DFT results

When the reaction [C5H14NSi]* + CoCp(CO)2 → C5H5* + [C5H14NSi]Co(CO)2* (CoCp(CO)2 = dicarbonyl(cyclopentadienyl)cobalt) at a full inhibitor layer of (dimethylamino)trimethylsilane (bound by SiMe3(NMe2) → SiC5H14N* + ½ H2; 1.9 per nm²) on clean Ru(0001) surface (1.57 nm² surface unit cell) is calculated with rev-vdW-DF2//r2SCAN+rVV10 (remark: not checked against measurements; from a constrained structure, not a true saddle), the energy of the transition state with respect to the separated reactants is 2.12 eV and the activation energy Ea referenced to the adsorbed state is 2.45 eV.
When the reaction Ru(tmm)(CO)3 → Ru(tmm)(CO)2* + CO (Ru(tmm)(CO)3 = tricarbonyl(trimethylenemethane)ruthenium) on amorphous SiO2 with 4.1 OH/nm² (1.45 nm² surface unit cell) is calculated with r2SCAN+rVV10 (remark: this method missed its lab check on barriers; one patch of a glass that a learned potential made; the saddle may be that of another motion; the slab has a lower form), the energy of the transition state with respect to the separated reactants is 1.03 eV.
When the reaction MoCl5 → MoCl4* + Cl* at a full inhibitor layer of 1,3-diisopropylimidazol-2-ylidene (bound by IiPr → C9H15N2* + ½ H2; 1.3 per nm²), less one molecule per cell, on clean W(110) surface (1.48 nm² surface unit cell) is calculated with rev-vdW-DF2//r2SCAN+rVV10 (remark: not checked against measurements; from a constrained structure, not a true saddle), the energy of the transition state with respect to the separated reactants is -6.28 eV and the ΔETS = ETS(with inhibitor) − ETS(without inhibitor), best site on each surface is -0.14 eV.
We ran rev-vdW-DF2 on r2SCAN+rVV10 geometries on the reaction Si-N + NH3 → Si-NH2 + H-N of one molecule with one Si-N bond in non-crystalline Si3N4 (scission of a representative 1.84 Å bond, with 4 N around the attacked silicon and 3 Si around the leaving nitrogen, whose other bonds lie 102° and 118° from it) (remark: barely checked against measurements; a learned potential made the glass; other bonds change too; probably about 0.2 eV too low, to judge by coupled cluster on molecules; the highest of 2 saddles; a higher saddle may lie on the way) and found that its energy of the transition state with respect to the separated reactants (free molecule and glass) is 2.36 eV.
When the reaction [C4H12NSi]* + Mo(CO)6 → [C4H12NSi]Mo(CO)5* + CO at a full inhibitor layer of bis(dimethylamino)dimethylsilane (bound by SiMe2(NMe2)2 + H* → SiC4H12N* + C2H7N; 1.8 per nm²), less one molecule per cell, on amorphous Al2O3 with 7.2 OH/nm² (1.11 nm² surface unit cell) is calculated with ωB97M-V//r2SCAN+rVV10 (remark: not checked against measurements; one patch of a glass that a learned potential made; the slab has a lower form), the energy of the transition state with respect to the separated reactants is 0.75 eV, the activation energy Ea referenced to the adsorbed state is 1.59 eV, the reaction energy to the adsorbed products, relative to the separated reactants is -0.03 eV and the overall energy change of reaction from isolated reactants to isolated products is 0.05 eV.
We ran HSE06-D3(BJ)//r2SCAN+rVV10 on the reaction O-H* + HfCl4 → O-HfCl3* + HCl at a full inhibitor layer of hexanethiol (bound by HexSH + OH* → C6H13S* + H2O; 4.2 per nm²), less one molecule per cell, on amorphous HfO2 with 6.7 OH/nm² (1.19 nm² surface unit cell) (remark: not checked against measurements; a higher saddle may lie on the way; an unconfirmed saddle; one patch of a glass that a learned potential made) and found that its energy of the transition state with respect to the separated reactants is -1.43 eV, its activation energy Ea referenced to the adsorbed state is 0.76 eV and its ΔETS = ETS(with inhibitor) − ETS(without inhibitor), best site on each surface is 0.34 eV.
We ran optB88-vdW//r2SCAN+rVV10 on the reaction O-[C5H13O2Si]* + HfCl4 → O-HfCl3* + [C5H13O2Si]Cl at a full inhibitor layer of trimethoxy(propyl)silane (bound by Si(nPr)(OMe)3 + H* → SiC5H13O2* + CH4O; 1.8 per nm²) on TiN(111), with a full layer of O in the places of the next N, and H on one O in three (1.62 nm² cell) (remark: not checked against measurements; from a constrained structure, not a true saddle) and found that its energy of the transition state with respect to the separated reactants is 3.44 eV and its activation energy Ea referenced to the adsorbed state is 4.20 eV.
We ran optB88-vdW//r2SCAN+rVV10 on the reaction SiH2(NEt2)2 → C8H21N2Si* + H* (by C-H scission; SiH2(NEt2)2 = bis(diethylamino)silane) at a full inhibitor layer of aniline (bound by aniline → C6H6N* + ½ H2; 2.6 per nm²) on clean Mo(110) surface (1.54 nm² surface unit cell) (remark: not checked against measurements) and found that its energy of the transition state with respect to the separated reactants is 1.92 eV, its activation energy Ea referenced to the adsorbed state is 2.84 eV, its ΔETS = ETS(with inhibitor) − ETS(without inhibitor), best site on each surface is 4.35 eV and its reaction energy to the adsorbed products, relative to the separated reactants is 1.64 eV.